Computed values

clean (110) surface of tungsten, reaction Mo(PhEt)2 → C16H19Mo* + H* (by C-H scission; Mo(PhEt)2 = bis(ethylbenzene)molybdenum) at a full inhibitor layer of aniline (bound by aniline → C6H6N* + ½ H2; 2.0 per nm²), less one molecule per cell,, 1.48 nm² surface unit cell, gas-phase pressure of 10 Pa by transition-state theory on optB88-vdW//r2SCAN+rVV10 (remark: not checked against measurements; a structure isn't fully relaxed; assumes that the H is carried off; with estimated vibrations) → log10(net TOF / s⁻¹) at 150 °C, without competing reactions 4.2, log10(net TOF / s⁻¹) at 250 °C, without competing reactions 4.1, log10(net TOF / s⁻¹) at 350 °C, without competing reactions 4.1
beta-Si3N4 (0001) with 6.0 OH and 6.0 NH groups per nm², reaction O-H* + Mo(NMe2)4 → O-Mo(NMe2)3* + HNMe2 (Mo(NMe2)4 = tetrakis(dimethylamido)molybdenum), 1.50 nm² surface unit cell, gas-phase pressure of 10 Pa by transition-state theory on HSE06-D3(BJ)//r2SCAN+rVV10 (remark: r2SCAN+rVV10 missed its lab check on sticking probabilities; from a constrained structure, not a true saddle; the slab has a lower form; with estimated vibrations) → log10(net TOF / s⁻¹) at 150 °C, without competing reactions 0.2, log10(net TOF / s⁻¹) at 250 °C, without competing reactions -0.7, log10(net TOF / s⁻¹) at 350 °C, without competing reactions -1.2, log10(net TOF / s⁻¹) at 450 °C, without competing reactions -1.5
clean (110) surface of molybdenum, reaction Mo(NtBu)2(NMe2)2 → Mo(NtBu)2(NMe2)* + NMe2* (Mo(NtBu)2(NMe2)2 = bis(tert-butylimido)bis(dimethylamido)molybdenum) at a full inhibitor layer of aniline (bound by aniline → C6H6N* + ½ H2; 2.6 per nm²), less one molecule per cell,, 1.54 nm² surface unit cell, gas-phase pressure of 10 Pa by transition-state theory on optB88-vdW//r2SCAN+rVV10 (remark: not checked against measurements; a product has no bond to the surface, and might desorb; an unconfirmed saddle; the product can fall back, so it assumes a further step that takes 1 s; with estimated vibrations) → log10(net TOF / s⁻¹) at 150 °C, without competing reactions -4.9, log10(net TOF / s⁻¹) at 250 °C, without competing reactions -7.7, log10(net TOF / s⁻¹) at 350 °C, without competing reactions -9.6
amorphous Al2O3 with 7.2 OH per nm², reaction O-H* + Mo(PhEt)2 → O-Mo(PhEt)(PhEt·H)* (Mo(PhEt)2 = bis(ethylbenzene)molybdenum) at a full inhibitor layer of aniline (bound by aniline + OH* → C6H6N* + H2O; 4.5 per nm²), 1.11 nm² cell, gas at 10 Pa by transition-state theory on rev-vdW-DF2//r2SCAN+rVV10 (remark: not checked against measurements; a structure isn't fully relaxed; a surface atom is drawn up, over an unknown barrier; crowded by its periodic images; from a constrained structure, not a true saddle; one patch of a glass that a learned potential made; the final products' energy is unknown; the slab has a lower form; with estimated vibrations) → log10(net TOF / s⁻¹) at 150 °C, without competing reactions -108.2, log10(net TOF / s⁻¹) at 250 °C, without competing reactions -87.9, log10(net TOF / s⁻¹) at 350 °C, without competing reactions -74.2
bare Ru(0001), reaction [C5H5N]* + Ru(PhEt)(Et-chd) → [C5H5N]Ru(PhEt)* + Et-chd (Ru(PhEt)(Et-chd) = (1-ethyl-1,4-cyclohexadiene)(ethylbenzene)ruthenium) at a full inhibitor layer of pyridine (bound by pyridine → pyridine*; 2.5 per nm²), less one molecule per cell,, 1.57 nm² cell, gas at 10 Pa by transition-state theory on optB88-vdW//r2SCAN+rVV10 (remark: not checked against measurements; a spectator ligand has slipped on or left its metal; from a constrained structure, not a true saddle; its electronic state is in doubt; with estimated vibrations) → log10(net TOF / s⁻¹) at 150 °C, without competing reactions -9.0, log10(net TOF / s⁻¹) at 250 °C, without competing reactions -6.2, log10(net TOF / s⁻¹) at 350 °C, without competing reactions -5.4
amorphous SiO2 with 4.1 OH per nm², reaction [C4H7O2]* + HfCp(NMe2)3 → NMe2* + [C4H7O2]Hf(C5H5)(NMe2)2 (HfCp(NMe2)3 = (cyclopentadienyl)tris(dimethylamido)hafnium) at a full inhibitor layer of butanoic acid (bound by nPrCOOH + OH* → C4H7O2* + H2O; 3.4 per nm²), less one molecule per cell,, 1.45 nm² cell, gas at 10 Pa by transition-state theory on ωB97M-V//r2SCAN+rVV10 (remark: not checked against measurements; a higher saddle may lie on the way; an unconfirmed saddle; one patch of a glass that a learned potential made; the by-product is still bonded; the separated products may be too high; the slab has a lower form; with estimated vibrations) → log10(net TOF / s⁻¹) at 150 °C, without competing reactions -10.5, log10(net TOF / s⁻¹) at 250 °C, without competing reactions -9.4, log10(net TOF / s⁻¹) at 350 °C, without competing reactions -8.7
clean TiN(100) surface, reaction Ru(tmm)(CO)3 → Ru(tmm)(CO)2* + CO* (Ru(tmm)(CO)3 = tricarbonyl(trimethylenemethane)ruthenium) at a full inhibitor layer of thiophene (bound by thiophene → C4H3S* + ½ H2; 3.9 per nm²), less one molecule per cell,, 1.78 nm² surface unit cell, gas-phase pressure of 10 Pa by transition-state theory on rev-vdW-DF2//r2SCAN+rVV10 (remark: not checked against measurements; no saddle was found; the product can fall back, so it assumes a further step that takes 1 s; the products lie above the transition state; with estimated vibrations) → log10(net TOF / s⁻¹) at 150 °C, without competing reactions -16.1, log10(net TOF / s⁻¹) at 250 °C, without competing reactions -15.6, log10(net TOF / s⁻¹) at 350 °C, without competing reactions -15.2
H-terminated Si(100)-(2×1), one H per surface dimer atom, reaction GeCl4 → GeCl3* + Cl* (opening one of the surface's Si-Si bonds), 1.18 nm² surface unit cell, gas-phase pressure of 10 Pa by transition-state theory on optB88-vdW//r2SCAN+rVV10 (remark: r2SCAN+rVV10 missed its lab check on sticking probabilities; from a constrained structure, not a true saddle; with estimated vibrations) → log10(net TOF / s⁻¹) at 150 °C, without competing reactions -12.4, log10(net TOF / s⁻¹) at 250 °C, without competing reactions -9.9, log10(net TOF / s⁻¹) at 350 °C, without competing reactions -8.2, log10(net TOF / s⁻¹) at 450 °C, without competing reactions -7.0